{"compound": "Mg3PtPd2Ga3", "space_group": "P-62m, no. 189", "method": "PBEsol", "remark": "doubtful", "electronic DOS in a window of about ±0.2 eV centered on the Fermi energy [states/eV per atom]": 0.297}